Computed values

a mean-field microkinetic model on rev-vdW-DF2 (worse than guessing on published processes) predicts that thermal ALD of HfSi on Si-terminated HfSi(210) (axes b < c < a) from Hf(CH3)2Cp2, then SiH4 (doses: 10 Pa for 2 s then 100 Pa for 10 s, with 5 s purges) (remark: this model missed its lab check; the model has no sink for the precursor's carbon, so any that stays limits growth; no growth of HfSi, with solid SiC favoured; that may be false, as this functional puts deposition too far uphill) has a net GPC (Hf, 100 °C) of 0.00 atoms/nm², a net GPC (Si, 100 °C) of 0.00 atoms/nm², a net GPC (Hf, 200 °C) of 0.00 atoms/nm², a net GPC (Si, 200 °C) of 0.00 atoms/nm², a net GPC (Hf, 300 °C) of 0.00 atoms/nm² and a net GPC (Si, 300 °C) of 0.00 atoms/nm².